Calculated properties

r²SCAN+rVV10 run on Nb5Te2S2 [C2/m] finished: ρ_calc = 7.60 g/cm³, ΔE vs. competing phases = -7 meV/atom, cohesive energy per atom = 5.77 eV/atom, density of states at the Fermi level = 0.54 per eV per atom
r²SCAN+rVV10 run on rock-salt lanthanum nitride [Fm-3m] finished: ρ_calc = 6.86 g/cm³, cohesive energy per atom = 6.10 eV/atom; vs experimental value: density = 6.73 g/cm³, cohesive energy = 1205 kJ/mol (heats of formation)
r2SCAN meta-GGA run on La2GdGaO6 [Cmc21] finished: ρ_calc = 6.58 g/cm³, ΔE vs. competing phases = 8 meV/atom, cohesive energy per atom = 6.51 eV/atom
r²SCAN+rVV10 run on Ba2ThN2 [P-3m1] finished: ρ_calc = 6.83 g/cm³, ΔE vs. competing phases = 58 meV/atom, cohesive energy per atom = 5.22 eV/atom, density of states at the Fermi level = 0.60 per eV per atom
r2SCAN meta-GGA run on SnTa2O6 [C2/c] finished: ρ_calc = 8.20 g/cm³, ΔE vs. competing phases = -28 meV/atom, cohesive energy per atom = 6.77 eV/atom
r2SCAN meta-GGA run on Lu3Cu4Sn4 [C2/m] finished: ρ_calc = 9.57 g/cm³, ΔE vs. competing phases = 28 meV/atom, cohesive energy per atom = 4.23 eV/atom, density of states at the Fermi level = 0.22 per eV per atom
r²SCAN+rVV10 run on CaO2 (calcium peroxide) [C2/c] finished: ρ_calc = 3.28 g/cm³, ΔE vs. competing phases = -19 meV/atom, cohesive energy per atom = 4.86 eV/atom; vs experimental value: CaO2 (I4/mmm): density = 3.23 g/cm³
r²SCAN+rVV10 run on SrThSb [P4/nmm] finished: ρ_calc = 7.14 g/cm³, ΔE vs. competing phases = 103 meV/atom, cohesive energy per atom = 4.54 eV/atom, density of states at the Fermi level = 0.68 per eV per atom
r2SCAN meta-GGA run on InGaS3 [P-1] finished: ρ_calc = 3.90 g/cm³, ΔE vs. competing phases = 19 meV/atom, cohesive energy per atom = 3.60 eV/atom
r2SCAN meta-GGA run on Na2Th5(CN2)2N6 [P-3m1] finished: ρ_calc = 7.44 g/cm³, ΔE vs. competing phases = -41 meV/atom, cohesive energy per atom = 6.36 eV/atom
r2SCAN meta-GGA run on SmRh2B2C [I4/mmm] finished: ρ_calc = 8.65 g/cm³, ΔE vs. competing phases = -18 meV/atom, density of states at the Fermi level = 0.33 per eV per atom
r2SCAN meta-GGA run on V2Co2B6H [Amm2] finished: ρ_calc = 5.99 g/cm³, cohesive energy per atom = 5.72 eV/atom, density of states at the Fermi level = 0.352 per eV per atom
r2SCAN meta-GGA run on Mo2CuAl5 [P42/nnm] finished: ρ_calc = 5.63 g/cm³, ΔE vs. competing phases = 33 meV/atom, cohesive energy per atom = 4.46 eV/atom, density of states at the Fermi level = 0.05 per eV per atom
optB86b-vdW run on NbTeSe4 [Cmc21] finished: ρ_calc = 5.70 g/cm³, ΔE vs. competing phases = 63 meV/atom, density of states at the Fermi level = 0.36 per eV per atom
r²SCAN+U run on Sr2CoFeO6 [P4/mmm] finished: ρ_calc = 5.65 g/cm³, ΔE vs. competing phases = 47 meV/atom, density of states at the Fermi level = 0.14 per eV per atom
r²SCAN+rVV10 run on Cs2NbVO6 [P21/m] finished: ρ_calc = 4.33 g/cm³, ΔE vs. competing phases = 74 meV/atom, cohesive energy per atom = 5.66 eV/atom
r2SCAN meta-GGA run on Pa2NiIn4Te2 [I4/mmm] finished: ρ_calc = 8.93 g/cm³, ΔE vs. competing phases = 47 meV/atom, cohesive energy per atom = 3.99 eV/atom, density of states at the Fermi level = 0.60 per eV per atom
DFT (PBE) run on UCr2Si2 [I4/mmm] finished: ρ_calc = 8.26 g/cm³, ΔE vs. competing phases = 106 meV/atom, cohesive energy per atom = 4.97 eV/atom, density of states at the Fermi level = 1.29 per eV per atom
r2SCAN meta-GGA run on EuCo2GeSi [I4mm] finished: ρ_calc = 7.76 g/cm³, ΔE vs. competing phases = 13 meV/atom, cohesive energy per atom = 4.54 eV/atom, density of states at the Fermi level = 0.59 per eV per atom
r2SCAN meta-GGA run on ScGa7Al2O15 [R-3] finished: ρ_calc = 5.70 g/cm³, ΔE vs. competing phases = 36 meV/atom, cohesive energy per atom = 5.39 eV/atom
r²SCAN+rVV10 run on InSbO4 (indium antimonate) [P2/c] finished: ρ_calc = 6.95 g/cm³, ΔE vs. competing phases = 8 meV/atom, cohesive energy per atom = 4.59 eV/atom; vs experimental value: InSbO4 (tetragonal, P42/mnm): density = 6.89 g/cm³ (calculated from lattice parameters)
r2SCAN meta-GGA run on Be4WO7 [F-43m] finished: ρ_calc = 5.04 g/cm³, ΔE vs. competing phases = 36 meV/atom, cohesive energy per atom = 6.31 eV/atom
r²SCAN+rVV10 run on β-LiPb [Pm-3m] finished: ρ_calc = 8.15 g/cm³, ΔE vs. competing phases = -28 meV/atom, cohesive energy per atom = 2.67 eV/atom, density of states at the Fermi level = 0.32 per eV per atom
r2SCAN meta-GGA run on Li3Ba4PdP2 [R3m] finished: ρ_calc = 3.99 g/cm³, ΔE vs. competing phases = 38 meV/atom, cohesive energy per atom = 3.14 eV/atom, density of states at the Fermi level = 0.18 per eV per atom
r2SCAN meta-GGA run on Ca3PbS4 [Pmmm] finished: ρ_calc = 3.92 g/cm³, ΔE vs. competing phases = 18 meV/atom
DFT (PBE) run on trigonal BaSi2 [P-3m1] finished: ρ_calc = 4.19 g/cm³, ΔE vs. competing phases = 10 meV/atom, cohesive energy per atom = 4.04 eV/atom, density of states at the Fermi level = 0.31 per eV per atom; vs experimental value: density = 4.26 g/cm³ (high-pressure form, EuGe2 type)
r2SCAN meta-GGA run on Zr2Cu3P4 [Pm] finished: ρ_calc = 5.52 g/cm³, cohesive energy per atom = 4.84 eV/atom, density of states at the Fermi level = 0.26 per eV per atom
r²SCAN+rVV10 run on KBaP7 [P21/m] finished: ρ_calc = 2.44 g/cm³, cohesive energy per atom = 3.60 eV/atom
r2SCAN meta-GGA run on fluorite-type lutetium dihydride [Fm-3m] finished: ρ_calc = 9.45 g/cm³, cohesive energy per atom = 3.76 eV/atom, density of states at the Fermi level = 0.182 per eV per atom; vs experimental value: density = 9.22 g/cm³ (fluorite)
r2SCAN meta-GGA run on PtZnSn [F-43m] finished: ρ_calc = 10.75 g/cm³, ΔE vs. competing phases = 8 meV/atom, cohesive energy per atom = 3.96 eV/atom, density of states at the Fermi level = 0.36 per eV per atom
r2SCAN meta-GGA run on RaPtP [P-6m2] finished: ρ_calc = 9.81 g/cm³, ΔE vs. competing phases = 95 meV/atom, cohesive energy per atom = 4.54 eV/atom, density of states at the Fermi level = 0.51 per eV per atom
r2SCAN meta-GGA run on Sr2Pd2Cd [Immm] finished: ρ_calc = 6.54 g/cm³, ΔE vs. competing phases = -6 meV/atom, cohesive energy per atom = 3.18 eV/atom, density of states at the Fermi level = 0.45 per eV per atom